{"formula": "HgGeS", "sg": "Pmmn", "case": "(013) surface, ending in S over Hg", "xc": "r²SCAN+rVV10", "half the trace of the surface stress tensor (tensile positive) [N/m]": 0.2}
{"formula": "(001)-oriented Al6Ru surface", "sg": "Cmcm, No. 63", "case": "terminated by half a plane of Al, with Al beneath", "xc": "DFT (r2SCAN)", "half the trace of the surface stress tensor (tensile positive) [N/m]": 1.9}
{"formula": "MoO(PO4)", "sg": "P4/n", "case": "(001) surface, ending in O over Mo and 4 O", "xc": "r²SCAN+U+rVV10", "half the trace of the surface stress tensor (tensile positive) [N/m]": 1.1}
{"formula": "LaNi2Si", "sg": "R-3m", "case": "(10-11) surface, ending in half a plane of Si over Ni", "xc": "DFT (r2SCAN)", "half the trace of the surface stress tensor (tensile positive) [N/m]": 0.9}
{"formula": "(010)-oriented RbCON4H surface", "sg": "P-1, No. 2", "case": "Rb-terminated, with O beneath", "xc": "DFT (r2SCAN)", "half the trace of the surface stress tensor (tensile positive) [N/m]": -0.1}
{"formula": "(110)-oriented Al2CV3 surface", "sg": "P4132, No. 213", "case": "terminated by 2 V, with 2 Al beneath", "xc": "DFT (r2SCAN)", "half the trace of the surface stress tensor (tensile positive) [N/m]": 1.5}
{"formula": "AlB2-type NbB2", "sg": "P6/mmm", "case": "(10-10) surface, ending in half a plane of Nb over B", "xc": "DFT (r2SCAN)", "half the trace of the surface stress tensor (tensile positive) [N/m]": 3.4}
{"formula": "CuSbSe", "sg": "Pnma", "case": "(001) surface, ending in SbSe over Cu", "xc": "DFT (r2SCAN)", "half the trace of the surface stress tensor (tensile positive) [N/m]": -0.2}
{"formula": "(11-20)-oriented Hg2S3Zn surface", "sg": "P3m1, No. 156", "case": "Hg2S3Zn-terminated, with Hg2S3Zn beneath", "xc": "DFT (r2SCAN)", "half the trace of the surface stress tensor (tensile positive) [N/m]": 0.5}
{"formula": "(100)-oriented CCo2PSc surface", "sg": "Cmcm, No. 63", "case": "CCo2PSc-terminated, with CCo2PSc beneath", "xc": "DFT (r2SCAN)", "half the trace of the surface stress tensor (tensile positive) [N/m]": 0.7}
{"formula": "(010)-oriented I10IrY6 surface", "sg": "P-1, No. 2", "case": "I-terminated, with I and Y beneath", "xc": "r²SCAN+rVV10", "half the trace of the surface stress tensor (tensile positive) [N/m]": 0.0}
{"formula": "Ti4InN", "sg": "Cmcm", "case": "(010) surface, ending in 2 Ti over TiInN", "xc": "DFT (r2SCAN)", "half the trace of the surface stress tensor (tensile positive) [N/m]": 1.6}
{"formula": "(130)-oriented AlGeY surface", "sg": "Cmcm, No. 63", "case": "Ge-terminated, with Y beneath", "xc": "DFT (r2SCAN)", "half the trace of the surface stress tensor (tensile positive) [N/m]": 1.6}
{"formula": "LaZn2AlGe", "sg": "P4/nmm", "case": "(112) surface, ending in ZnGe over La2Zn2Al2", "xc": "DFT (r2SCAN)", "half the trace of the surface stress tensor (tensile positive) [N/m]": 1.8}
{"formula": "(112)-oriented La2P4Rh3Ru surface", "sg": "P-4m2, No. 115", "case": "Rh-terminated, with P beneath", "xc": "DFT (r2SCAN)", "half the trace of the surface stress tensor (tensile positive) [N/m]": 2.0}
{"formula": "(101)-oriented MoTaW2 surface", "sg": "Immm, No. 71", "case": "terminated by half a plane of Mo, with W beneath", "xc": "DFT (r2SCAN)", "half the trace of the surface stress tensor (tensile positive) [N/m]": 3.5}
{"formula": "NiPt2Ag", "sg": "R-3m", "case": "(10-14) surface, ending in NiPt2Ag over NiPt2Ag", "xc": "DFT (r2SCAN)", "half the trace of the surface stress tensor (tensile positive) [N/m]": 2.8}
{"formula": "(103)-oriented ThCr2Si2-type Co2Si2Sr surface", "case": "Co-terminated, with Si beneath", "xc": "DFT (r2SCAN)", "half the trace of the surface stress tensor (tensile positive) [N/m]": 0.0}
{"formula": "(10-1)-oriented Bi5La6Te surface", "sg": "C2/m, No. 12", "case": "Bi5La6Te-terminated, with Bi5La6Te beneath", "xc": "r²SCAN+rVV10", "half the trace of the surface stress tensor (tensile positive) [N/m]": 0.8}
{"formula": "BaGa2Se4", "sg": "Cccm", "case": "(001) surface, ending in half a plane of Ba over Se", "xc": "r²SCAN+rVV10", "half the trace of the surface stress tensor (tensile positive) [N/m]": -0.1}
{"formula": "(100)-oriented Heusler Pd2ScSn surface", "case": "terminated by half a plane of Pd, with ScSn beneath", "xc": "DFT (r2SCAN)", "half the trace of the surface stress tensor (tensile positive) [N/m]": 1.6}
{"formula": "(100)-oriented CsI4 surface", "sg": "P21/c, No. 14", "case": "terminated by half a plane of I, with half a plane of I and I beneath", "xc": "r²SCAN+rVV10", "half the trace of the surface stress tensor (tensile positive) [N/m]": 0.1}
{"formula": "NbPt3", "sg": "Pmmn", "case": "(100) surface, ending in NbPt3 over NbPt3", "xc": "DFT (r2SCAN)", "half the trace of the surface stress tensor (tensile positive) [N/m]": 3.4}
{"formula": "VWO4", "sg": "Cmmm", "case": "(110) surface, ending in half a plane of V over O", "xc": "DFT (r2SCAN)", "half the trace of the surface stress tensor (tensile positive) [N/m]": -2.6}
{"formula": "La4Mg7Ge6", "sg": "C2/m", "case": "(001) surface, ending in half a plane of Mg over LaMg", "xc": "DFT (r2SCAN)", "half the trace of the surface stress tensor (tensile positive) [N/m]": 1.1}
{"formula": "(100)-oriented Ca3MgNi2 surface", "sg": "C2/m, No. 12", "case": "Ca-terminated, with Ca and Ca beneath", "xc": "r²SCAN+rVV10", "half the trace of the surface stress tensor (tensile positive) [N/m]": -0.1}
{"formula": "(110)-oriented Cu2Mn3O8 surface", "sg": "C2/m, No. 12", "case": "O-terminated, with O and Cu beneath", "xc": "r²SCAN+U", "half the trace of the surface stress tensor (tensile positive) [N/m]": 1.1}
{"formula": "(001)-oriented Si2Ta surface", "sg": "I4/mmm, No. 139", "case": "Si-terminated, with Ta beneath", "xc": "DFT (r2SCAN)", "half the trace of the surface stress tensor (tensile positive) [N/m]": -3.5}
{"formula": "(10-1)-oriented Ba6FO5 surface", "sg": "C2/m, No. 12", "case": "Ba-terminated, with Ba5O5F beneath", "xc": "DFT (r2SCAN)", "half the trace of the surface stress tensor (tensile positive) [N/m]": 1.5}
{"formula": "(201)-oriented CdCe2Pd2 surface", "sg": "P4/mbm, No. 127", "case": "terminated by half a plane of Cd, with Ce beneath", "xc": "DFT (r2SCAN)", "half the trace of the surface stress tensor (tensile positive) [N/m]": 0.7}
{"formula": "(001)-oriented GaPdY2 surface", "sg": "P21/m, No. 11", "case": "Y-terminated, with Pd beneath", "xc": "DFT (r2SCAN)", "half the trace of the surface stress tensor (tensile positive) [N/m]": 1.3}
{"formula": "(10-10)-oriented MoNiP surface", "sg": "P-62m, No. 189", "case": "Mo-terminated, with P beneath", "xc": "DFT (r2SCAN)", "half the trace of the surface stress tensor (tensile positive) [N/m]": 3.4}